GeMoO4 (I41md) / r²SCAN+U / maximum phonon wavenumber 800 cm⁻¹ / ⟨ω_ph⟩ 409 cm⁻¹ / Debye temperature Θ_D based on the mean phonon frequency ⟨ω⟩ 784 K / largest phonon band gap 21 cm⁻¹ / ZPE 76.0 meV/atom / specific heat c_v at 298 K 0.462 J/g·K
NaSr3TaO6 (R-3c), calculated at 600 K / r²SCAN / lattice thermal conductivity along the a axis within a single 100 nm grain 1.9 W m-1 K-1 / b-axis lattice thermal conductivity of a single 100 nm grain 1.9 W m-1 K-1 / intragrain lattice thermal conductivity along c for a grain size of 100 nm 2.0 W m-1 K-1
BaB4O7 (Pnma), holes / r²SCAN + SOC / thermopower at 300 K for a doping level of 1e+18 cm⁻³ 742 μV K⁻¹ / thermopower at 300 K for a doping level of 1e+19 cm⁻³ 544 μV K⁻¹ / thermopower at 300 K for a doping level of 1e+20 cm⁻³ 345 μV K⁻¹ / thermopower at 300 K for a doping level of 1e+21 cm⁻³ 143 μV K⁻¹
orthorhombic SrPbO3 (Pnma), CB electrons / HSE06 + SOC / maximum PF/τ at 300 K 2.8 ×10¹⁰ W/(m K² s) / maximum PF/τ at 600 K 7.9 ×10¹⁰ W/(m K² s) / maximum PF/τ at 900 K 15 ×10¹⁰ W/(m K² s)